Computed values

atomic F on the tetragonal WSi$_2$(112) surface terminated by Si, the most weakly bound atom of an adsorbed layer of 9.7 F atoms/nm² (8 per cell), with the others left on the surface, most stable site
functional: rev-vdW-DF2
remark: metastable, as a structure with another adatom moved lies lower
lowest of the three F normal-mode frequencies in a rigid host: 122 cm-1
middle of the three vibrational frequencies of F (host atoms fixed): 202 cm-1
highest of the three vibrational frequencies of F (host atoms fixed): 623 cm-1

atomic F on the Si-terminated ZrSi2(021) surface, axes c < a < b, the most weakly bound atom of an adsorbed layer of 4.9 F atoms/nm² (3 per cell), with the others left on the surface, most stable site
functional: rev-vdW-DF2
lowest of the three F normal-mode frequencies in a rigid host: 92 cm-1
middle of the three vibrational frequencies of F (host atoms fixed): 108 cm-1
highest of the three vibrational frequencies of F (host atoms fixed): 582 cm-1

the transition state for diffusion of F into the Ni/Si-terminated NiSi(111) surface, axes b < a < c, the most weakly bound atom of an adsorbed layer of 5.2 F atoms/nm² (4 per cell), with the others left on the surface, between its most stable site on the surface and that up to 2.15 Å deep
functional: rev-vdW-DF2
remark: a whole plane shifted sideways, so it may depend on the slab's size; the saddle leads to a state with another adatom moved
F vibrational frequency (lower of two transverse modes, frozen lattice): 215 cm-1
F local vibrational mode (LVM) frequency, higher of two normal to the migration path, host frozen: 535 cm-1

F adsorbed on Si/Ti-terminated TiSi(210), axes b < c < a, 1.0 F atoms/nm², most stable site
functional: rev-vdW-DF2
lowest of the three F normal-mode frequencies in a rigid host: 99 cm-1
middle of the three vibrational frequencies of F (host atoms fixed): 121 cm-1
highest of the three vibrational frequencies of F (host atoms fixed): 556 cm-1